DFT results

When ZrCaO3 (P3m1) is calculated with PBEsol (remark: doubtful), the electron effective mass m* is 1.25 mₑ. We ran HSE06 on an isolated sheet of PtSnS2Se2 (Pm) (1 monolayer) (remark: doubtful) and found that its VBM depth below vacuum is 6.46 eV. When ZnSr2N2 (I4/mmm) is calculated with optB88-vdW, the electron effective mass m* is 0.32 mₑ. Experimentally, ZrO2 (phase not stated) has an electron affinity of 2.4 eV. We ran PBEsol on the (001) face of baddeleyite (ZrO2) (7.8 Å thick layer) and found that its conduction band minimum below the vacuum level is 3.29 eV.